First-principles data

HSE06 run on periclase (MgO), complex formed by an O vacancy defect and a N-for-O substitution, charge 0, spin 1/2, about C2v symmetry, nucleus: Mg with 1 N at 2.04 Å and 4 O at 2.04 to 2.13 Å, 3.14 Å from the atom with the most spin, mean of 2 alike (remark: the isotropic part lacks core polarization) finished: isotropic part of the ²⁵Mg hyperfine tensor = -2.19 MHz, axial component b of the ²⁵Mg hyperfine tensor (A∥ = A_iso + 2b) = -1.06 MHz